Calculated properties

| Compound | Space group | Case | Method | Remark | Formation enthalpy [eV atom⁻¹] | lab value |
|---|---|---|---|---|---|---|
| orthorhombic Au3Na2 | No. 71 | - | DFT (LDA) | doubtful: it includes the strain energy of another functional's geometry | -0.20 | - |
| rhombohedral Sn2HfS6 | No. 148 | 2D sheet, 1L | PET-OMat-S+D3(BJ) (machine-learned potential) | - | -0.79 | - |
| Hf5Zr | P-6m2 | - | PET-OMAD-S (machine-learned potential) | - | 0.01 | - |
| monoclinic InSc2N3 | No. 11 | - | DFT-PBEsol | - | -1.29 | - |
| tetragonal Cr2Ag6O8BrCl | No. 99 | - | DFT (LDA) | - | -1.09 | - |
| monoclinic lithium metavanadate (LiVO3) | No. 15 | - | DFT-PBEsol | - | -2.41 | - |
| monoclinic Al2AsI | No. 8 | - | rVV10 | - | -0.31 | - |
| Al6As5P | P31m | - | SCAN | doubtful: it includes the strain energy of another functional's geometry | -0.62 | - |
| Ba3In2Sb4 | C2/m | - | RPBE | - | -0.82 | - |
| InAlO3 | Cm | - | SCAN | doubtful: it includes the strain energy of another functional's geometry | -2.46 | - |
| hexagonal indium(II) telluride (InTe) | No. 194 | 2D sheet, 1L | PET-OMAD-S (machine-learned potential) | doubtful: it includes the strain energy of another functional's geometry | -0.27 | - |
| InAl3As4 | I4/mmm | - | DFT-PBEsol | - | -0.16 | - |
| α-SnO | P4/nmm | - | MACE-MPA-0 (machine-learned potential) | doubtful: it includes the strain energy of another functional's geometry | -1.40 | formation enthalpy = -285.8 kJ/mol (298 K) |
| tetragonal PbSn3O4 | No. 107 | - | SevenNet-l3i5+D3(BJ) (machine-learned potential) | - | -1.33 | - |
| FeB-type titanium monosilicide | No. 62 | - | rev-vdW-DF2 | doubtful: it includes the strain energy of another functional's geometry | -0.75 | formation enthalpy = -39.2 kcal/mol (298 K) |
| cubic Y3LaN4 | No. 221 | - | DFT-r2SCAN | - | -1.84 | - |
| rhombohedral In2SeS | No. 160 | 2D sheet, 1L | PBE+D3(BJ) | - | -0.46 | - |
| rhombohedral Na2ClBr | No. 166 | - | DFT (LDA) | - | -1.88 | - |
| cubic Ta3Sb | No. 223 | - | SevenNet-l3i5 (machine-learned potential) | - | -0.11 | - |
| C11b Al2Fe | - | - | DFT (LDA) | - | -0.39 | Al2Fe (P-1): formation enthalpy = -81.59 kJ/mol (298 K) |
| triclinic Nb8As7P | No. 1 | - | DFT-PBEsol | doubtful: it includes the strain energy of another functional's geometry | -0.75 | - |
| rhombohedral GaLuO3 | No. 161 | - | PBE+D3(BJ) | doubtful: it includes the strain energy of another functional's geometry | -2.69 | - |
| SnGe2 | C2/m | - | DFT-PBEsol | - | 0.03 | - |
| monoclinic Ge2BiSb3Te8 | No. 8 | - | SevenNet-0 (machine-learned potential) | doubtful: it includes the strain energy of another functional's geometry | -0.16 | - |